Simulation summary

Within rigid-ion Morse (force field), Sn2GeSiO8 (Cmmm) (uniaxially strained by -0.75% along [010]) is found to have an energy relative to the unstrained cell of 0.896 meV/atom and a uniaxial stress, positive in tension of -3.732 GPa.

CoZnO2 (cobalt zinc oxide) (P3m1) (biaxial ε∥ = +1.2%, (0001) plane) was studied in rigid-ion Morse (force field), where its energy relative to the unstrained cell equals 1.649 meV/atom and its mean in-plane stress, positive in tension equals 1.833 GPa.

Within PBE+D3(BJ), PbZnSSe (P3m1) (+0.75% uniaxial strain along [1-100]) is found to have an energy relative to the unstrained cell of 0.249 meV/atom and a uniaxial stress, positive in tension of 0.480 GPa.

HfZr2N3 (hafnium zirconium nitride) (I4/mmm) (biaxial ε∥ = -1%, (100) plane) was studied in PET-MAD-S 1.6 (machine-learned potential), where its energy relative to the unstrained cell equals 3.120 meV/atom and its mean in-plane stress, positive in tension equals -4.234 GPa.

Within PET-OMAD-S (machine-learned potential), GeSi2N4 (Cc) (+2% (001) biaxial strain, out-of-plane dimension fixed) is found to have an energy relative to the unstrained cell of 13.75 meV/atom and a mean in-plane stress, positive in tension of 10.41 GPa.

Within CHGNet 0.3.0 (machine-learned potential), epsilon-Bi2O3 (Pccn) (-1% biaxial strain in the (100) plane) (remark: doubtful: it relaxed to a cell whose proportions differ from the given one's by over 8%) is found to have an energy relative to the unstrained cell of 0.878 meV/atom and a mean in-plane stress, positive in tension of -0.758 GPa.

orthorhombic SnPd (biaxial ε∥ = +1%, (100) plane) was studied in r2SCAN (remark: doubtful), where its energy relative to the unstrained cell equals 1.066 meV/atom.

Within EAM (force field), PdPtNi6 intermetallic (P4/mmm) (+1.12% shear, axes [001] and [110]) is found to have an energy relative to the unstrained cell of 0.455 meV/atom and a shear stress of 1.111 GPa.

ZrNb2MoN4 (zirconium niobium molybdenum nitride) (P-3m1) (biaxial ε∥ = +2%, (11-20) plane) was studied in PET-OMAD-S (machine-learned potential), where its energy relative to the unstrained cell equals 16.14 meV/atom and its mean in-plane stress, positive in tension equals 11.77 GPa.

Cu3Al5 intermetallic (Pmm2) (under uniaxial strain of -2.25% in the [001] direction, other dimensions fixed) was studied in PET-OMat-S (machine-learned potential), where its energy relative to the unstrained cell equals 4.145 meV/atom and its uniaxial stress, positive in tension equals -4.354 GPa.

2H-WSe2 (biaxial ε∥ = -2%, (0001) plane) was studied in PET-OMat-S+D3(BJ) (machine-learned potential), where its energy relative to the unstrained cell equals 11.51 meV/atom and its mean in-plane stress, positive in tension equals -4.745 GPa.

Within PET-OMAD-S (machine-learned potential), monoclinic HfO2 (P2_1/c) (under uniaxial strain of +3% in the [010] direction, other dimensions fixed) is found to have an energy relative to the unstrained cell of 12.50 meV/atom and a uniaxial stress, positive in tension of 11.45 GPa.

brookite TiO2 (uniaxially strained by -3% along [010]) was studied in rigid-ion Morse (force field), where its energy relative to the unstrained cell equals 7.531 meV/atom and its uniaxial stress, positive in tension equals -7.342 GPa.

Within PET-MAD-S 1.6 (machine-learned potential), ordered Hf0.25Zr0.75O2 (Amm2) (uniaxially strained by -3% along [001]) is found to have an energy relative to the unstrained cell of 9.838 meV/atom and a uniaxial stress, positive in tension of -9.794 GPa.

Within MACE-MPA-0 (machine-learned potential), Hf2Mo2CN (Cmmm) (+1% biaxial strain in the (010) plane) is found to have an energy relative to the unstrained cell of 3.610 meV/atom and a mean in-plane stress, positive in tension of 4.024 GPa.

A sheet of Pt3Te2 (platinum telluride) (biaxial in-plane strain ε = +1%) was studied in PBE, where its energy relative to the unstrained cell equals 3.482 meV/atom and its mean in-plane stress, positive in tension equals 1.949 N/m.